Simulation summary

We ran HSE06 on r2SCAN geometries on an O atom (of a hydroxyl; neighbours In at 2.24 Å (which has 6 O), In at 2.25 Å (6 O), In at 2.26 Å (5 O); H at 0.976 Å; 0.98 Å from the defect) at interstitial H (charge -1; as a hydroxyl; nearest metals In at 2.7 Å, In at 2.8 Å, In at 2.8 Å, Ga at 2.8 Å and Ga at 2.9 Å) in InGaZnO<sub>4</sub> in a low-density amorphous state at 4.75 g/cm³ (remark: such values missed their lab check; a learned potential made the glass; it may ionize in a larger cell; metals trap two of the electrons, and in HSE06 such forms are almost never as stable as charge +1; includes a lasting rearrangement of the glass) and found that its nuclear quadrupole coupling constant C_Q of ¹⁷O is -5.62 MHz and its EFG asymmetry parameter η is 0.43.